AuCuGa2Se4 (space group I-4) was studied in GGA-PBEsol, where its elastic constant C44 equals 30.37 GPa, its Poisson's ratio (Hill average) equals 0.344, its longitudinal speed of sound in a polycrystal equals 3.929 km/s, its transverse speed of sound in a polycrystal equals 1.918 km/s and its elastic Debye temperature equals 226.3 K. Within MS-PBEl, CsCaSbBr₆ (space group P312) is found to have a formation energy of -1.45 eV per atom. ordered Mg₀.₅Zn₀.₅S₀.₇₅Te₀.₂₅ (space group R3m) was studied in SevenNet-l3i5 (machine-learned potential) (remark: without LO-TO splitting), where its highest zone-center phonon equals 353 cm⁻¹. Within HSE, ReFeB2 (space group Amm2) (on the lattice of MnFeB2) (remark: doubtful; without LO-TO splitting) is found to have a highest zone-center phonon of 841 cm⁻¹.